Calculated properties

AgLiMnAsTe4 [I-4] was studied in r2SCAN, where its cell volume per atom equals 31.3 Å³ per atom.

monoclinic AuHgS [No. 12] was studied in PBEsol, where its cell volume per atom equals 23.7 Å³ per atom.